Simulation summary

When Cu₆ZnGa (P6̄m2, hexagonal) is calculated with AM05, the density of states within about 0.4 eV of the Fermi level is 0.285 states/eV per atom. When Hf₂ZrSnSe₈ (C2/m, monoclinic) is calculated with r²SCAN+rVV10, the volume is 26.2 Å³ per atom. We ran r²SCAN-L on MnCr₂WO₈ (Cmmm, orthorhombic) and found that its density of states within about 0.4 eV of the Fermi level is 0.288 states/eV per atom, its spin polarisation near the Fermi level is 79.83 % and its largest spin moment on one atom is 3.017 μB. We ran HSE on the (101) facet of BaAlGeF (P4/nmm, tetragonal) (d_slab = 7.7 Å) and found that its calculated band gap is 0.35 eV. We ran HSE06+D3 on a 2D sheet of ScAgP₂Se₆ (P3̄1c, trigonal) (4-layer) and found that its cleavage energy is 0.22 J/m². When a neutral vacancy on the tin sublattice in CaZnSn (F4̄3m, cubic) (24-atom simulation cell) is calculated with HSE, the density of states within about 0.4 eV of the Fermi level is 0.152 states/eV per atom. We ran r²SCAN on a magnesium-on-copper substitution in Pt₇Cu (Fm3̄m, cubic) (1 out of 4) (remark: doubtful) and found that its substitution energy is -2.24 eV. When a selenium-on-lithium substitution in antifluorite Li₂O (1 out of 16) is calculated with LDA (remark: doubtful: the moment doesn't fit the electron count, so bands are partly filled on this k-mesh), the net spin moment of the cell is 0.875 μB and the largest spin moment on one atom is 0.216 μB. We ran r²SCAN on Cu substituting for Bi in Bi4Si3O12 (I-43d) (1 in 8) and found that its lattice constant a is 10.26 Å, its mean distance from the doped site to its 3 nearest neighbours is 1.861 Å and its change in volume per atom is -1.584 %. We ran HSE06+D3 on a sheet of MgPSe3 (R-3) (3 layers) (remark: doubtful: two programs disagree under rVV10) and found that its mean electron effective mass is 0.40 electron masses. We ran r²SCAN+SOC on Ru substituting for Al in Zr3AlC2 MAX phase (P63/mmc) (1 in 6) (remark: doubtful: it includes the strain energy of another functional's geometry) and found that its substitution energy is 1.08 eV. When Y₂ZnIn (P4/mmm, tetragonal) is calculated with PET-MAD-S 1.6 (machine-learned potential), the lowest optical phonon at the zone centre (negative if imaginary) is 96.68 cm⁻¹. When Tl₆AsPO₈ (P3, trigonal) is calculated with HSE, the density is 6.721 g/cm³, the mean distance to the nearest neighbour is 1.955 Å, the lattice constant a is 8.954 Å, the lattice constant c is 5.196 Å, the mean distance from P to its 4 nearest neighbours is 1.544 Å and the mean distance from As to its 4 nearest neighbours is 1.701 Å. We ran r²SCAN on Mg₄Mo₃WN₈ (Imm2, orthorhombic) and found that its mean distance from W to its 6 nearest neighbours is 2.118 Å. When a chlorine-on-sulfur substitution in Sc₂BiS (R3̄m, rhombohedral) (1 out of 7) is calculated with LDA (remark: doubtful: it includes the strain energy of another functional's geometry), the substitution energy is 1.21 eV. When the (010) facet of Sc₆SiSe₅ (C2/m, monoclinic) (d_slab = 5.7 Å) is calculated with GGA-PBEsol, the surface energy is 0.95 J/m². We ran r²SCAN+rVV10 on VRu2Ga (Fm-3m) and found that its density of states within about 0.4 eV of the Fermi level is 0.217 states/eV per atom. When La₃LuAl₄O₁₂ (Im3̄m, cubic) is calculated with MACE-MPA-0 (machine-learned potential), the volume is 10.8 Å³ per atom. We ran r²SCANh on In₈As₅Sb₃ (Pm, monoclinic) and found that its calculated gap between filled and empty levels is 0.000 eV. When NbZrTi2As2 (Cmcm) is calculated with r²SCAN, the formation energy is -0.91 eV per atom. When a neutral S vacancy (site 2 of 2) in Y6BiAs2S3 (P-1) (36-atom cell) is calculated with optB88-vdW, the density of states within about 0.4 eV of the Fermi level is 0.362 states/eV per atom. When a neutral silver-on-gold antisite (10-fold site) in Au₇Ag₂In₂ (C2/m, monoclinic) (33-site supercell, all Δμ = 0 relative to the elemental phases) is calculated with HSE (remark: doubtful: it includes the strain energy of another functional's geometry), the formation energy is 0.25 eV. When a thin film exposing the (101) face of LaOBr (≈14 Å thick, La → Bi substitution at the outermost La sites) is calculated with HSE, the calculated smallest direct gap is 3.489 eV. We ran SevenNet-l3i5 (machine-learned potential) on the (100) facet of RuCo₂Ni₂ (C2/m, monoclinic) (d_slab = 10.8 Å) and found that its surface energy is 2.34 J/m². We ran HISS on a neutral hydrogen interstitial defect in RuNi₆Zn (P4/mmm, tetragonal) (32-atom simulation cell) and found that its density of states within about 0.4 eV of the Fermi level is 0.510 states/eV per atom. We ran HSE on Rh₅Zn₄Si (P4/mmm, tetragonal) and found that its density of states within about 0.2 eV of the Fermi level is 0.242 states/eV per atom. We ran r²SCAN on the (110) facet of ScPd₅Zn₄ (P4/mmm, tetragonal) (d_slab = 6.7 Å) and found that its density of states within about 0.2 eV of the Fermi level is 0.348 states/eV per atom. When Ir substituting for Co in hexagonal MnCoGe (P63/mmc) (1 in 12) is calculated with r²SCAN+rVV10, the substitution energy is -0.20 eV. When a neutral hydrogen interstitial defect in BaAg₁₀Zn₂ (P1̄, triclinic) (26-site supercell, all Δμ = 0 relative to the elemental phases) is calculated with GGA-PBEsol, the formation energy is 0.07 eV. We ran vdW-DF2 on a sheet of MgSnGe2O6 (R3) (1 layer) (remark: doubtful: this method may have relaxed the cell to another structure than the given one) and found that its cleavage energy is 0.23 J/m². When a neutral calcium-on-barium antisite (site 1 of 2) in Ba₃CaRu₂O₉ (P6₃/mmc, hexagonal) (30-site supercell, all Δμ = 0 relative to the elemental phases) is calculated with r²SCAN (remark: not the ground state), the formation energy is 0.82 eV. When a carbon-on-oxygen substitution (site 5 of 5) in Y₂GeO₅ (C2/c, monoclinic) (1 out of 20) is calculated with r²SCAN, the calculated widest gap near the Fermi level is 2.120 eV and the calculated gap between filled and empty levels is 2.120 eV.